Calculated properties

bare InP(110) following oxygen adsorption, 16.3 × 10¹⁴ cm⁻² O added, removal of one surface atom as PO(g), 1.47 nm² cell | r2SCAN+rVV10 (remark: not checked against measurements; a rebuilt layer, which a real surface needn't reach; an upper bound) | E_removal (easiest site found, any ligands from the surface): 6.14 eV
hydroxylated tetragonal SrTiO3(001), SrO-ended, with 3.3 OH that bridge two Sr and 3.3 lattice OH per nm², etch step *Ti + *OH + HF(g) + NH3(g) → *Ti-F + H2O(g) + NH3(g) (HF turning OH into H2O, with NH3 as the proton's relay, with its F going to Ti), 1.21 nm² cell | rev-vdW-DF2//r2SCAN+rVV10 (remark: not checked against measurements; the surface is metastable, as it has a lower form) | E_coads of both molecules before reaction (negative if bound): -1.41 eV | ΔE (separated reactants → separated products): 0.18 eV | most favorable ΔEr among the sites examined, with reactants and products both at infinite separation: -0.30 eV | E(adsorbed products) − E(separated reactants): -1.15 eV